Calculated properties

| Crystal | Space group | System | Method | Remark | Result |
|---|---|---|---|---|---|
| La2Cu2O5 | Pbam | W substituting for La, 1 in 8 | r²SCAN | - | near-Fermi-level density of states (DOS, window half-width ≈ 0.4 eV) 0.195 states/eV per atom |
| Y3Si4 | #63 | Ge_Si defect (next to 2 Si), substituted fraction x = 1/16 | OFR2 | - | near-Fermi-level density of states (DOS, window half-width ≈ 0.4 eV) 0.365 states/eV per atom |
| Pd6Ag5Bi | #65 | - | r²SCAN | - | near-Fermi-level density of states (DOS, window half-width ≈ 0.4 eV) 0.306 states/eV per atom |
| MgPt3 | #65 | - | HSE06 | - | near-Fermi-level density of states (DOS, window half-width ≈ 0.4 eV) 0.529 states/eV per atom |
| UCr6P4 | P-6m2 | - | HSEsol | - | near-Fermi-level density of states (DOS, window half-width ≈ 0.4 eV) 0.718 states/eV per atom |
| D022 TiAl3 | - | Sn_Ti defect, substituted fraction x = 1/9 | r²SCAN-L | - | near-Fermi-level density of states (DOS, window half-width ≈ 0.4 eV) 0.424 states/eV per atom |
| Ni5Pt3Si4 | #121 | - | r²SCAN | - | near-Fermi-level density of states (DOS, window half-width ≈ 0.4 eV) 0.420 states/eV per atom; VRH shear modulus G 50.50 GPa; polycrystalline Young's modulus (Hill) 139.7 GPa; enthalpy of mixing ΔH_mix from the I4/mmm end members Pt2Si and Ni2Si -27.55 meV/atom; Hill-averaged Poisson ratio 0.383; longitudinal wave velocity of the polycrystalline aggregate 5.109 km/s |
| Y4N3 | #221 | - | BLYP | - | near-Fermi-level density of states (DOS, window half-width ≈ 0.4 eV) 0.344 states/eV per atom |
| Ta3MoC2 | #156 | N_C defect (next to 3 Mo and 3 Ta), substituted fraction x = 1/8 | PBEsol | - | near-Fermi-level density of states (DOS, window half-width ≈ 0.4 eV) 0.354 states/eV per atom |
| Mg3ZrIr4 | #229 | - | HSE06 | - | near-Fermi-level density of states (DOS, window half-width ≈ 0.4 eV) 0.218 states/eV per atom |
| SrAuAs | #187 | neutral As_Au defect, supercell size: 24 atoms | PBEsol | - | near-Fermi-level density of states (DOS, window half-width ≈ 0.4 eV) 0.239 states/eV per atom |
| Y5Ga2Sn | #69 | neutral Vac_Ga defect, supercell size: 32 atoms | PBEsol | doubtful: it relaxed to a cell whose proportions differ from the given one's by over 8% | near-Fermi-level density of states (DOS, window half-width ≈ 0.4 eV) 1.117 states/eV per atom |